Calculated properties

## reconstructed m-HfO2(001) with S_O substitutions at 11.4 nm⁻², introduced after reconstruction of the bare surface, recoil ejection of HfS from the surface, collective outward surface-normal recoil of 19.54 eV on HfS with its co-shared ligands, 2 Hf-O, 4 Hf-S and 2 S-Hf substrate bonds, Hf 1.36 Å below the highest atom, 1.06 nm² cell, 0 K, one trajectory
r2SCAN molecular dynamics results
greatest force pulling the HfS back: 5.25 eV/Å
rise of the HfS at the greatest force: 0.660 Å
angle of its flight from the normal (as the HfS comes clear): 53 degrees
kinetic energy of its lateral motion (as the HfS comes clear): 1.85 eV
kinetic energy of its rotation and vibration (as the HfS comes clear): 0.29 eV
kinetic energy of the slab (as the HfS comes clear): 3.37 eV